DFT results

1. KRb₃Ag₄Se₄ (I4mm, no. 107), strained +3.6% in shear between [001] and [110]: DFT (r2SCAN) lowest optical phonon at the zone centre (negative if imaginary) 29.75 cm⁻¹
2. CdHg<sub>3</sub>Se<sub>2</sub>Te<sub>2</sub> (No. 160): PET-MAD-S 1.6 (machine-learned potential) lowest optical phonon at the zone centre (negative if imaginary) 16.13 cm⁻¹